{"compound": "MgZnAs4", "space_group": "F222", "method": "r²SCAN", "shear elastic modulus [GPa]": 26, "modulus of elasticity [GPa]": 65}
{"compound": "Bi3Al3W2Se13", "space_group": "P312", "method": "HSE06+D3", "atomic volume [A^3/atom]": 23}
{"compound": "Cs4Ta2S11", "space_group": "Pca21", "method": "r²SCAN+rVV10", "net magnetization [μB per atom]": 0.0}
{"compound": "AgGaTeS", "space_group": "Cc", "method": "G0W0 with spin-orbit coupling", "calculated energy band gap [eV]": 1.6}
{"compound": "HgZr4N3", "space_group": "P6_3/mmc", "system": "(10-12) surface plane", "method": "r²SCAN", "E_surf [J/m2]": 1.9}
{"compound": "CsNi4CuSnS2", "space_group": "P4/mmm", "method": "r²SCAN+rVV10", "net magnetization [μB per atom]": 0.0}
{"compound": "Ti2Mo2Tc", "space_group": "R-3m", "method": "r²SCAN", "density [g/cm3]": 8.33, "E_hull (compound itself excluded from the hull) [meV/atom]": -22, "E_coh per atom [eV per atom]": 5.70, "Fermi-level density of states [per eV per atom]": 0.61}
{"compound": "Ni8OSe15", "space_group": "P1", "method": "HSE", "calculated energy band gap [eV]": 1.5}
{"compound": "RhPtAs", "space_group": "Fm-3m", "system": "(331) surface plane", "method": "r²SCAN+rVV10", "E_surf [J/m2]": 1.3}
{"compound": "4H-GaAs", "system": "(21-30) surface plane", "method": "DFT-LDA", "E_surf [J/m2]": 0.8, "expt.": "GaAs (zinc-blende, F-43m): surface energy = 0.86 J/m² ((110) face)"}
{"compound": "LiBe2AlTe4", "space_group": "I-42m", "method": "G0W0 with spin-orbit coupling", "calculated energy band gap [eV]": 3.2}
{"compound": "FeCoAl2", "space_group": "I4/mmm", "system": "(213) surface plane", "method": "r²SCAN", "E_surf [J/m2]": 2.3}
{"compound": "Ba2PtH4", "space_group": "Pnma", "method": "r²SCAN+rVV10", "net magnetization [μB per atom]": 0.0}
{"compound": "ScInS3", "space_group": "Pnma", "method": "HSE", "calculated minimum direct energy gap [eV]": 3.39, "calculated fundamental gap including spin–orbit effects [eV]": 3.18}
{"compound": "Ga5Al3GeO14", "space_group": "Cm", "method": "r²SCAN", "net magnetization [μB per atom]": 0.0}
{"compound": "B5CN4", "space_group": "Pmma", "method": "a learned potential, on a structure that the potential relaxed and DFT didn't", "volume of the MLFF-optimized structure without DFT optimization [A^3/atom]": 6.00, "MLIP formation energy (MLIP-relaxed structure, no DFT relaxation) [eV per atom]": -1.000, "machine-learned force field energy above the hull of competing phases (MLFF-optimised geometry, not optimised by DFT) [meV/atom]": 82}